Crystal & Space group & Case & Theory & Remark & Result \\
\hline
TiMnO$_{4}$ & Cccm, no. 66 & neutral vacancy on the titanium sublattice, 36-atom supercell, referenced to the pure elements & DFT-HSE06 & doubtful: it includes the strain energy of another functional's geometry & formation enthalpy 16.2 eV \\
GaAl$_{6}$P$_{3}$As$_{4}$ & P$\bar{1}$, no. 2 & neutral gallium-on-aluminum antisite (next to 1 As and 5 P), 28-atom supercell, referenced to the pure elements & DFT-PBEsol & - & formation enthalpy 0.6 eV \\
B1 TaC & - & tantalum-site aluminum, x_Al = 6.25% & DFT-PBEsol & - & DOS near E$_{F}$ (about ±0.4 eV) 0.320 states/eV per atom \\
MgAu2Sn & Fm-3m & (110) surface, 7.1 Å film & DFT-r2SCAN & - & calculated band gap E$_{g}$ 0.0 eV \\
Ag$_{3}$ZnIn$_{8}$ & - & (111) film, approx. thickness 11 Å, Al instead of the outermost In & DFT-HSE06 & doubtful & DOS near E$_{F}$ (about ±0.2 eV) 0.319 states/eV per atom \\
ordered Mg$_{0.75}$Zn$_{0.25}$Pt & I4/mmm, no. 139 & neutral platinum-on-magnesium antisite (next to 4 Mg and 8 Pt), 32-atom supercell, referenced to the pure elements & DFT-PBEsol & doubtful & formation enthalpy 1.1 eV \\
ThOPo & P4/nmm, no. 129 & - & r2SCAN+D3(BJ) & - & calculated minimum direct energy gap 0.850 eV \\
GaAl2As3 & P63mc & (10-10) surface, 10.4 Å film & r2SCAN+SOC & - & ionisation energy 5.4 eV \\
TaNb$_{2}$C$_{2}$ (11$\bar{2}$0) surface & R$\bar{3}$m, no. 166 & 6.3-Å-thick slab & DFT-HSE06 & doubtful: it includes the strain energy of another functional's geometry & surface energy 3.5 J/m² \\
K$_{2}$Ag$_{2}$TiS$_{4}$ & C222, no. 21 & neutral silver-on-titanium antisite, 36-atom supercell, referenced to the pure elements & r2SCAN+rVV10 & doubtful: it includes the strain energy of another functional's geometry & formation enthalpy 7.0 eV \\
LiGaSi2O6 & C2/c & Bi substituting for Si, 1 in 8 & AM05 & - & calculated max. energy gap near E$_{F}$ 2.789 eV; calculated E$_{gap}$ (HOMO-LUMO) 0.266 eV \\
MnCu$_{2}$Zn$_{6}$ (010) surface & C2/m, no. 12 & 3.8-Å-thick slab & PET-OMat-S (machine-learned potential) & not the ground state & surface energy 1.1 J/m² \\